Simulation summary

compound & space group & case & expt. & method & remark & result \\
\hline
β-As2Te3 & R-3m & sheet, 2 layers & - & PBEsol+D3 & - & ionization potential 4.66 eV \\
(10$\bar{1}$0) Mg6 Sr2 Zn3 surface & P$\bar{6}$2m, no. 189 & 14.7 Å thick layer & - & r2SCAN+D3(BJ)-ATM & doubtful & density of states within about 0.2 eV of the Fermi level 0.588 states/eV per atom \\
Nb1 Pb1 Sn2 Ti2 Zr3 & Amm2, no. 38 & - & - & PET-OMat-S (machine-learned potential) & - & shear modulus (Hill average) 41.92 GPa; Young's modulus (Hill average) 111.8 GPa; highest zone-centre vibration of the computed cell 258.6 cm⁻¹; energy of mixing from Zr3Ti3Sn2Pb and Zr3Nb3Sn2Pb in the P-62m structure -4.773 meV/atom; Poisson's ratio (Hill average) 0.334; longitudinal speed of sound in a polycrystal 4.644 km/s \\
orthorhombic BaTiO$_{3}$ & - & Ni$_{Ti}$, substituted fraction x = 1/8 & undoped BaTiO3 (perovskite, P4mm): band gap 3.3 eV (approximate) & r2SCAN0 & doubtful & computed widest gap near the Fermi level 2.961 eV \\
(100) Ir5 Ru4 surface & I4/mmm, no. 139 & 8.1 Å thick layer & - & DFT-PBEsol & - & density of states within about 0.2 eV of the Fermi level 1.260 states/eV per atom \\
TbC₃O₆H₃ & R3m & neutral vacant O site (3-fold site), 26 atoms per supercell & - & DFT-PBEsol & - & mean outward shift of the defect site's first shell of neighbours -0.524 Å; largest shift of a host atom 0.886 Å \\
Ge4 Hf4 Ni1 & C2/m, no. 12 & - & - & DFT (r2SCAN) & - & lattice constant a 9.870 Å; lattice constant b 3.750 Å; lattice constant c 8.853 Å \\
Ag1 Ru1 Sc4 & P4/mmm, no. 123 & V$_{Ag}^{0}$, 24-atom simulation cell, with respect to the elemental phases & - & PET-OMAD-S (machine-learned potential) & - & defect formation energy 1.44 eV \\
ordered Ba$_{0.75}$Sr$_{0.25}$O & Amm2, no. 38 & - & - & MACE-MPA-0 (machine-learned potential) & - & elastic Debye temperature 192.6 K \\
Li4BaAs2 & R-3m & (10-11) surface, 11.4 Å film & - & LAK & doubtful: it includes the strain energy of another functional's geometry & surface energy 0.47 J/m² \\
(001) Cu1 O8 P2 Zn2 surface & P$\bar{1}$, no. 2 & 18.4 Å thick layer & - & r2SCAN+D3(BJ) & - & electron affinity 5.91 eV \\
Gd2GeO5 & P21/c & W substituting for Ge, 1 in 4 & - & OFR2 & doubtful: it includes the strain energy of another functional's geometry & substitution energy 1.18 eV \\